Within HSE06, on the structure from r2SCAN+rVV10, CaPdF<sub>4</sub> in I4/mcm, tetragonal is found to have a high-frequency dielectric constant (HSE06) of 2.56.
Within DFT-r2SCAN, CaScTl in P63/mmc is found to have an E<sub>f</sub> of -0.4 eV/atom.
Ni<sub>3</sub>PtAl<sub>4</sub> in P4/mmm, tetragonal (wavelength: 633, thickness: 10) was studied in DFT-r2SCAN, where its colour coordinate b* equals -13, its chroma √(a*² + b*²) equals 13, its fraction of incident solar radiation absorbed by a flat surface equals 37 %, its light transmittance τ<sub>v</sub> of a layer of thickness 10 nm under daylight illumination equals 41 %, its energy width of the hyperbolic regime equals 0.00 eV and its reflectance contrast between polarisations at 633 nm equals 5 points.
Within DFT-r2SCAN, a (010)-oriented surface of DyTaO<sub>4</sub> in P2/c, monoclinic (remark: 4f levels left out) is found to have an ionization potential (IP) of 7.9 eV.